- clean nickel (111) surface, ordered monolayer of the sulfonic acid C6H6O3S (R-SO3H → RSO3* + ½ H2, R = phenyl), molecular coverage 3.21 nm⁻², 1 per periodic cell: BEEF-vdW on rev-vdW-DF2 geometries (remark: this kind of calculation missed its lab check; such changes were mostly too negative) change in work function after coating (Δφ) -0.50 eV
- 4H-SiC(0001), with one OH on each top Si atom, ordered monolayer of the silanetriol C12H12O3Si (O-H* + R-Si(OH)3 → O-Si(OH)2R* + H2O, R = biphenyl-4-yl), molecular coverage 4.07 nm⁻², 2 per periodic cell: optB88-vdW on rev-vdW-DF2 geometries (remark: this kind of calculation missed its lab check; on the hexagonally stacked one of this polytype's two terraces; such changes were mostly too negative; the silanes aren't cross-linked; the uncoated slab has two close forms, which differ in work function) coating-induced vacuum level shift without band bending -0.89 eV
- clean silver (111) surface, ordered monolayer of the alkyne C14H26 (R-C≡CH → RCC* + ½ H2, R = dodecyl), molecular coverage 4.63 nm⁻², 1 per periodic cell: BEEF-vdW on rev-vdW-DF2 geometries (remark: this kind of calculation missed its lab check; such changes were mostly too negative) change in work function after coating (Δφ) -1.41 eV
- clean palladium (111) surface, ordered monolayer of the carboxylic acid C19H38O2 (R-COOH → RCOO* + ½ H2, R = octadecyl), molecular coverage 5.09 nm⁻², 1 per periodic cell: rev-vdW-DF2 (remark: this kind of calculation missed its lab check; r2SCAN+rVV10's magnetism here may be an artefact; such changes were mostly too negative) change in work function after coating (Δφ) -1.40 eV
- clean rhodium (111) surface, ordered monolayer of the phosphonic acid C4H11O3P (R-PO(OH)2 → RPO3* + H2, R = butyl), molecular coverage 4.6 nm⁻², 2 per periodic cell: optB88-vdW on rev-vdW-DF2 geometries (remark: this kind of calculation missed its lab check; such changes were mostly too negative; noisy by about 0.05 eV) change in work function after coating (Δφ) -1.11 eV
- bare Cu(110), ordered monolayer of the carboxylic acid C19H38O2 (R-COOH → RCOO* + ½ H2, R = octadecyl), 3.72 molecules per nm², 1 per cell: optB88-vdW on rev-vdW-DF2 geometries (remark: this kind of calculation missed its lab check; such changes were mostly too negative; noisy by about 0.05 eV; a thicker slab binds a little more weakly) change in work function after coating (Δφ) -0.28 eV
- clean platinum (111) surface, ordered monolayer of the phosphonic acid C11H26NO3P (R-PO(OH)2 → RPO3H* + ½ H2, R = 11-aminoundecyl), molecular coverage 3.75 nm⁻², 1 per periodic cell: optB88-vdW on rev-vdW-DF2 geometries (remark: this kind of calculation missed its lab check; such changes were mostly too negative; noisy by about 0.05 eV) change in work function after coating (Δφ) -2.37 eV
- clean iridium (111) surface, ordered monolayer of the alcohol C4H10O (R-OH → RO* + ½ H2, R = butyl), molecular coverage 5.24 nm⁻², 1 per periodic cell: rev-vdW-DF2 (remark: this kind of calculation missed its lab check; such changes were mostly too negative) change in work function after coating (Δφ) -1.33 eV